Computed values

We ran r2SCANh on MgSb2 (I4122) and found that its ΔHf is -0.28 eV/atom.